Calculated properties

## CuPt-ordered AsGa2P, neutral Cu interstitial defect (Cu_i), vs. pure elements, 28 atoms/cell
LDA results
remark: doubtful: it includes the strain energy of another functional's geometry
defect formation energy: 1.90 eV

## SiGe (space group P3m1), neutral Si vacancy (site 2 of 4), 32-atom cell, Ge-rich
MS2 results
remark: doubtful: it includes the strain energy of another functional's geometry
defect formation energy: 3.28 eV

## CSnTi2 MAX phase, neutral vacant Sn site (VSn), (0001) biaxial strain ε = +1.6% (indexed on the ordered crystal's axes), 32 atoms per cell, elemental reference states
PBEsol results
defect formation energy: 2.15 eV

## SeTe7W4 (space group Pm, #6), neutral Se on the Te site (SeTe) (site 2 of 7), vs. pure elements, 24 atoms/cell
MACE-MPA-0 (machine-learned potential) results
remark: doubtful: it includes the strain energy of another functional's geometry
defect formation energy: -0.55 eV

## Zn2SSe (space group P-4m2), neutral S vacancy, 32-atom cell, from the pure elements
PET-OMat-S (machine-learned potential) results
defect formation energy: 3.51 eV

## HfO8Si2Sn (space group Cmm2, #35), neutral vacant O site (VO) (site 4 of 4), vs. pure elements, 24 atoms/cell
MACE-MPA-0 (machine-learned potential) results
defect formation energy: 5.69 eV

## Si2Sn (space group Cm, #8), neutral vacant Sn site (VSn), Sn-rich limit, 30-atom supercell
PBEsol results
remark: doubtful: it includes the strain energy of another functional's geometry
defect formation energy: 3.41 eV

## Ba3O9Ti2Zr (space group Cmm2, #35), neutral vacant Ba site (VBa) (site 2 of 2), vs. pure elements, 30 atoms/cell
r²SCAN results
remark: doubtful: it includes the strain energy of another functional's geometry
defect formation energy: 9.60 eV

## BaF4Pd (space group I4/mcm, #140), neutral vacant Pd site (VPd), vs. pure elements, 24 atoms/cell
PBE results
defect formation energy: 1.77 eV

## As2Ga3InP2 (space group Pm, #6), neutral In on the Ga site (InGa) (site 2 of 6), vs. pure elements, 32 atoms/cell
PET-MAD-S 1.6 (machine-learned potential) results
defect formation energy: 0.28 eV

## hexagonal La2O3 (space group P-3m1), neutral O vacancy (6-fold site), 30-atom cell, La-rich
SevenNet-l3i5 (machine-learned potential) results
defect formation energy: 0.74 eV

## CN2Ti2Zr (space group I4mm, #107), neutral vacant Ti site (VTi) (next to 4 C and 2 N), vs. pure elements, 30 atoms/cell
PBEsol results
defect formation energy: 6.10 eV

## Al5Co2 (space group P6_3/mmc, #194), neutral native Co interstitial (Co_i), Co-rich limit, 28-atom supercell
TPSS results
remark: doubtful: it includes the strain energy of another functional's geometry
defect formation energy: 0.73 eV

## Si4TiZr (space group F222, #22), neutral B interstitial defect (B_i), vs. pure elements, 36 atoms/cell
PET-MAD-S 1.6 (machine-learned potential) results
defect formation energy: -0.20 eV

## Hg3Mg5 (space group P6_3/mcm, #193), neutral vacant Hg site (VHg), Hg-rich limit, 32-atom supercell
LAK results
remark: doubtful: it includes the strain energy of another functional's geometry
defect formation energy: 0.37 eV

## BiSbTe3 (space group Cm, #8), neutral Bi on the Te site (BiTe) (site 2 of 9), vs. pure elements, 40 atoms/cell
PBE+D3(BJ) results
defect formation energy: 1.00 eV